Simulation summary

compound; space group; system; theory; result
SrGaS₃; #15; -; DFT-r2SCAN; magnetic moment 0.00 μB per atom
BiTiO3; P-1; -; r²SCAN+U+rVV10; magnetic moment 0.00 μB per atom
Co3Rh5; Amm2; double counting: fixed, bands: r2scan, kelvin: 600; r²SCAN+DMFT at 600 K with a fixed double counting; magnetic ions' share of the states at the poorer edge of the gap by DMFT, taken as 0 if there is no gap or a wide band sets it 0.00 %
Pb₅Ti₆SnO₁₈; #25; -; DFT-HSE06; theoretical band gap 2.46 eV